Task: estimate the HSE06 result for L12 Rh3Ti.
Answer: density of states within about 0.4 eV of the Fermi level 0.585 states/eV per atom

Q: What does HSE06 give for TiRuSi in Pnma?
A: The calculated band gap is 0.0 eV.

Task: estimate the HSE06 result for a neutral B interstitial in IrPdGe2 in Pmn21 (32-atom cell).
Answer: density of states within about 0.4 eV of the Fermi level 0.230 states/eV per atom

Q: What does optPBE-vdW give for a neutral tantalum vacancy in Ni3Ta in Pm-3n, #223 (32-atom supercell)?
A: The density of states within about 0.4 eV of the Fermi level is 0.919 states/eV per atom.

Q: What does PBEsol give for InZnScY in P42/mmc, #131?
A: The calculated band gap is 0.0 eV.

Task: estimate the HSE06 result for a neutral titanium vacancy (next to 3 N) in Al2Ti5CN2 in R-3m, #166 (supercell size: 40 atoms, reference: pure elements) (remark: doubtful: it includes the strain energy of another functional's geometry).
Answer: formation energy 3.3 eV

Task: estimate the SG4 result for ScZrRh6 in P4/mmm.
Answer: calculated band gap 0.0 eV

Task: estimate the LDA result for an ultrathin sheet of CoO8Cl2 in R-3, #148 (layer count 1).
Answer: electron affinity 7.1 eV

Task: estimate the PET-OMat-S (machine-learned potential) result for SrB2C2 (100) in P4/mbm, #127 (13.5 Å slab).
Answer: surface energy 1.9 J/m²

Task: estimate the PBEsol result for Pb3BeS4 in P-43m, #215.
Answer: formation energy -0.4 eV per atom

Q: What does r2SCAN give for a (100)-cut slab of AuTi (thickness of about 14 Å, with substitution of the outermost Au by Cu)?
A: The density of states within about 0.2 eV of the Fermi level is 0.737 states/eV per atom, the spin polarisation near the Fermi level is 25.75 % and the largest spin moment on one atom is 1.162 μB.

Q: What does r2SCAN+SOC give for Ga2V3 in P4/mbm, #127 (remark: doubtful: it includes the strain energy of another functional's geometry)?
A: The formation energy is -0.2 eV per atom.

Q: What does HISS+SOC give for the (100) surface of Li3NbO4 in I4/mmm (4.1 Å film)?
A: The calculated smallest direct gap is 6.186 eV.

Task: estimate the HSE06 result for AgNiCo2 (100) in I4/mmm, #139 (3.6 Å slab).
Answer: net magnetic moment 1.2 μB per atom

Task: estimate the BEEF-vdW result for Cl substituting for N (6-fold site) in Ca3Ta3WN8 in R-3m (1 in 16) (remark: doubtful: the average over energy may be far from the value at the Fermi level itself, and can even change the other way).
Answer: density of states within about 0.4 eV of the Fermi level 0.388 states/eV per atom

Task: estimate the HSE06 result for a neutral strontium vacancy in SrGe2 in R-3m, #166 (supercell of 24 atoms, under germanium-rich conditions) (remark: doubtful: it includes the strain energy of another functional's geometry).
Answer: formation energy 1.3 eV